{"formula": "quadruple perovskite YMn3Al4O12", "xc": "DD-RSH-CAM", "remark": "not the ground state", "largest single-site spin moment (m_max) [Bohr magnetons]": 3.647}
{"formula": "MnCoGa2", "sg": "I4/mmm", "case": "Sn at the Ga position (Sn(Ga)), 1 in 16", "xc": "GGA-PBEsol", "a-axis lattice constant [Å]": 3.888, "cell parameter along the c axis [Å]": 6.579, "doped-site bond distance d_avg, averaged over the 12 nearest neighbours [Å]": 2.671, "volumetric strain based on volume per atom [%]": 1.703}
{"formula": "AgC4N3 (silver(I) tricyanomethanide)", "sg": "Cm", "case": "Co at the Ag position (Co(Ag)), 1 in 4", "xc": "r2SCAN+D3(BJ)", "total spin magnetic moment of the cell [Bohr magnetons]": 2, "largest single-site spin moment (m_max) [Bohr magnetons]": 1.934}
{"formula": "Y6SiS5", "sg": "C2/m", "case": "Se at the S position (Se(S)) (site 2 of 3), 5% Se", "xc": "rev-vdW-DF2", "DOS within ~0.4 eV of E_F [states/eV per atom]": 0.386}
{"formula": "Cd3Hg2Te5", "sg": "Cm", "case": "neutral Cd-on-Hg antisite, 30-atom cell, from the pure elements", "xc": "MS-B86bl", "remark": "doubtful: it includes the strain energy of another functional's geometry", "energy of formation [eV]": -0.47}
{"formula": "Pb2Sn4Se5Te", "sg": "P3m1", "case": "Sb at the Sn position (Sb(Sn)) (site 2 of 4), 1 in 12", "xc": "r2SCAN+rVV10", "substitutional energy [eV]": 1.21}
{"formula": "NaMg2AlS4", "sg": "I-42m", "case": "Si substituting for Al, 1 in 8", "xc": "HSE06", "substitutional energy [eV]": 3.55}
{"formula": "CuNb2O6 (copper(II) niobate)", "case": "(100) slab, about 11 Å thick (on the ordered crystal's own axes)", "xc": "N12", "remark": "not the ground state; doubtful: the gap is so narrow that the bands may be crossed or inverted", "calculated energy band gap [eV]": 0.11}
{"formula": "Sr2Pd3AlSi4", "sg": "P-4m2", "case": "neutral antisite Si on the Pd sublattice (Si(Pd)) (5-fold site), 30-atom cell, from the pure elements", "xc": "r2SCAN+SOC", "remark": "doubtful: it includes the strain energy of another functional's geometry", "energy of formation [eV]": 0.98}
{"formula": "Ag2In2SO3", "sg": "Pm", "xc": "SevenNet-l3i5 (machine-learned potential)", "remark": "doubtful: the cell and its end members may not have kept one structure", "ΔE_mix vs. R-3m AgInO2 and R-3m AgInS2 [meV per atom]": 72.86}
{"formula": "Ti6SnPb", "sg": "Amm2", "xc": "GGA-PBEsol", "DOS within ~0.4 eV of E_F [states/eV per atom]": 1.183, "ΔE_mix vs. Cmcm Ti3Sn and Cmcm Ti3Pb [meV per atom]": 1.718}
{"formula": "CoPt2", "sg": "I41/amd", "case": "(001) surface, 17.2 Å film", "xc": "MACE-MPA-0 (machine-learned potential)", "specific surface energy [J/m^2]": 2.37}
{"formula": "V4SbSe8(001) surface", "sg": "F-43m", "case": "5.1 Å film", "xc": "HSE06", "work function Φ [eV]": 5.42}
{"formula": "AgCu6", "sg": "R-3", "case": "(11-20) surface, 10.2 Å film", "xc": "HSE06", "work function Φ [eV]": 4.27}
{"formula": "Pt5Ni", "case": "(010) slab, about 12 Å thick", "xc": "vdW-DF2", "work function Φ [eV]": 5.96}
{"formula": "CoGa4Al", "sg": "I4/mcm", "case": "Pb at the Al position (Pb(Al)), 1 in 4", "xc": "GGA-PBEsol", "DOS within ~0.4 eV of E_F [states/eV per atom]": 0.366}